Q: What does HISS give for the (11-20) surface of MgO (P63mc) (4.9 Å film) (remark: doubtful: it includes the strain energy of another functional's geometry)?
A: The surface energy is 1.51 J/m2.
When MgO (Fm-3m) is measured, the mean surface energy is 1.2 J/m² (approximate experimental value).

Task: estimate the r2SCAN+rVV10 result for a neutral astatine self-interstitial (At_i) in La2Cl5At (Pm) (32-atom cell).
Answer: net spin moment of the cell 1 μB and largest spin moment on one atom 0.482 μB

Q: What does optB86b-vdW give for the (010) surface plane of Sc6GeS5 (C2/m) (16.5 Å film)?
A: The work function is 3.18 eV.

Task: estimate the hybrid DFT (HSE06) result for CsBC2F8 (P21/m).
Answer: calculated widest gap near the Fermi level 8.608 eV and calculated gap between filled and empty levels 8.608 eV

Task: estimate the DFT-PBEsol result for a neutral vacant titanium site (Va_Ti) (site 4 of 4) in Ti6NbZrSi8 (P2/m) (32-atom cell).
Answer: density of states within about 0.4 eV of the Fermi level 0.616 states/eV per atom

Task: estimate the SevenNet-0+D3(BJ) (machine-learned potential) result for the (100) surface of K4H3F (I4/mmm) (5.5 Å film).
Answer: surface energy 0.24 J/m2

Q: What does DFT (r2SCAN) give for a neutral vacant silicon site (Va_Si) (site 3 of 5) in Si4C (Imm2) (30-atom cell)?
A: The mean outward shift of the defect site's first shell of neighbours is -0.249 Å and the largest shift of a host atom is 0.443 Å.

Task: estimate the DFT (r2SCAN) result for a (100) film of Mg2LaZn2 (about 9 Å thick (on the ordered crystal's own axes), with Y for the outermost La).
Answer: density of states within about 0.2 eV of the Fermi level 0.673 states/eV per atom

Task: estimate the optB88-vdW result for Sr2ScAgTe4 (P2/m).
Answer: energy of formation -1.29 eV/atom

Task: estimate the TASK result for a (010) surface slab of Ga2HgSe2 (about 9 Å thick ({11-20} on the underlying hexagonal axes), with S for the outermost Se).
Answer: ionization energy 5.35 eV

Task: estimate the HSE06+D3(BJ) result for an aluminum atom occupying a tin lattice site (Al_Sn) in SnHfS4 (P-3m1) (25% Al).
Answer: calculated widest gap near the Fermi level 0.511 eV and calculated gap between filled and empty levels 0.000 eV

Q: What does hybrid DFT (HSE06) give for a neutral vacant gold site (Va_Au) in AgAu2Ba8P (P2/m) (24-atom cell, from the pure elements) (remark: doubtful: it includes the strain energy of another functional's geometry)?
A: The defect formation energy is 1.47 eV.

Task: estimate the r2SCAN+rVV10 result for PdCoLaSb2 (P4/nmm).
Answer: energy of formation -0.79 eV/atom

Q: What does hybrid DFT (HSE06) give for the (111) surface of Mg2Sc6N (Fm-3m) (5.2 Å film) (remark: doubtful: it includes the strain energy of another functional's geometry)?
A: The surface energy is 1.25 J/m2.

Task: estimate the DFT (r2SCAN) result for a silicon atom occupying a germanium lattice site (Si_Ge) in PtCuSrGe2 (I-4m2) (1 in 10).
Answer: substitution energy -0.23 eV

Q: What does DD-r2SCANH give for double perovskite Ca3TeO6?
A: The calculated widest gap near the Fermi level is 7.122 eV and the calculated gap between filled and empty levels is 7.122 eV.

Q: What does DFT (r2SCAN) give for neutral antisite magnesium on the ruthenium sublattice (Mg_Ru) (4-fold site) in Ru6MgAs4 (P-6m2) (33-atom cell)?
A: The mean outward shift of the defect site's first shell of neighbours is 0.111 Å and the largest shift of a host atom is 0.186 Å.

Task: estimate the hybrid DFT (HSE06) result for the (100) surface of Fe3S (I-4) (8.9 Å film) (remark: doubtful).
Answer: work function 4.11 eV

Task: estimate the DFT (r2SCAN) result for the (11-20) surface plane of Cd4NaAs3 (R-3m) (6.7 Å film).
Answer: work function 4.66 eV

Q: What does DFT-PBEsol give for a neutral vacant palladium site (Va_Pd) in Cu5Pd2Rh (I4/mmm) (32-atom cell)?
A: The density of states within about 0.4 eV of the Fermi level is 0.928 states/eV per atom.

Q: What does DFT (r2SCAN) give for a (100) surface slab of Sc4GeS3 (about 8 Å thick, with Y for the outermost Sc) (remark: doubtful)?
A: The density of states within about 0.2 eV of the Fermi level is 0.279 states/eV per atom.

Task: estimate the rev-vdW-DF2 result for ThBrCl (P2_1/m) (remark: doubtful).
Answer: density of states within about 0.2 eV of the Fermi level 0.466 states/eV per atom

Task: estimate the r2SCAN+rVV10 result for a chlorine atom occupying a sulfur lattice site (Cl_S) (site 1 of 2) in SnCdAg2S3Se (Cm) (8.33% Cl).
Answer: calculated widest gap near the Fermi level 0.313 eV and calculated gap between filled and empty levels 0.000 eV

Q: What does DFT (LDA) give for a hafnium atom occupying a copper lattice site (Hf_Cu) in chalcopyrite GaCuS2 (I-42d) (1 in 8)?
A: The calculated widest gap near the Fermi level is 0.648 eV and the calculated gap between filled and empty levels is 0.000 eV.
Experiment gives undoped GaCuS2 (chalcopyrite, I-42d) a band gap of 2.4 eV (300 K).

Q: What does HSE06+D3(BJ) give for a sheet of ZrV2Te6 (C2/m) (2 layers) (remark: doubtful: the cells may differ in a second way, such as a distortion that only some of them made, so their differences needn't come from the stated change)?
A: The density of states within about 0.2 eV of the Fermi level is 0.295 states/eV per atom, the spin polarisation near the Fermi level is 35.01 % and the largest spin moment on one atom is 1.950 μB.

Q: What does DFT (r2SCAN) give for Ca3SrCdO5 (Cm)?
A: The mean distance from Sr to its 6 nearest neighbours is 2.500 Å and the mean distance from Ca to its 6 nearest neighbours is 2.411 Å.

Q: What does DFT (r2SCAN) give for a neutral vacant gallium site (Va_Ga) (4-fold site) in Ga2ZnO4 (Imma) (28-atom cell)?
A: The net spin moment of the cell is 3 μB and the largest spin moment on one atom is 0.564 μB.

Task: estimate the DFT (r2SCAN) result for PrCsS2 (R-3m) (remark: doubtful: the cell isn't fully relaxed).
Answer: density of states within about 0.2 eV of the Fermi level 1.539 states/eV per atom, mean Fermi velocity 0.456 10⁵ m/s, spin polarisation near the Fermi level 100 % and largest spin moment on one atom 1.898 μB

Task: estimate the rMS-RPBEl result for Pd substituting for Si in Hf2Si (I4/mcm) (1 in 8).
Answer: substitution energy 1.30 eV

Q: What does DFT-PBEsol give for the (100) surface plane of CoRhCaP2 (I-4m2) (3.9 Å film)?
A: The surface energy is 1.45 J/m2.

Task: estimate the DFT (r2SCAN) result for Mo2C (Pnnm).
Answer: density of states within about 0.2 eV of the Fermi level 0.544 states/eV per atom

Task: estimate the TASK result for Ge substituting for As (site 1 of 2) in Ga2Al2As3Sb (Cmm2) (1 in 12).
Answer: calculated widest gap near the Fermi level 1.252 eV and calculated gap between filled and empty levels 0.000 eV